DFT results

Within optB88-vdW//rev-vdW-DF2, the reaction TiCl4(g) + 5/2 SiH3N(CH3)2(g) → TiSi2(s) + 5/2 CH3NCH2(g) + 1/2 SiCl2(g) + 7/2 H2(g) + 3 HCl(g) (remark: this method missed its lab check, putting depositions too far uphill) is found to have an electronic energy of reaction of 6.92 eV, a ΔG at 200 °C with each gas at 1 bar of 2.74 eV, a ΔG at 300 °C with each gas at 1 bar of 2.00 eV and a ΔG at 400 °C with each gas at 1 bar of 1.24 eV.

Within optB88-vdW//rev-vdW-DF2, the reaction CoCp2(g) + 2 SiH2I2(g) → CoSi2(s) + 2/3 CpH(g) + 10/3 C2H2(g) + 5/3 H2(g) + 2 I2(g) (remark: this method missed its lab check, putting depositions too far uphill) is found to have an electronic energy of reaction of 7.58 eV, a ΔG at 200 °C with each gas at 1 bar of 4.20 eV, a ΔG at 300 °C with each gas at 1 bar of 3.56 eV and a ΔG at 400 °C with each gas at 1 bar of 2.92 eV.